Task: estimate the r2SCAN+rVV10 result for an F atom (bonded to Al; one of 3 alike) of intact adsorbed AlF3 on hydroxylated α-Al2O3(0001), with 15.3 bridging OH per nm² (coverage 0.73 per nm²).
Answer: bond length F-Al 1.67 Å and height above the adsorbate-free surface's top heavy atom 2.4 Å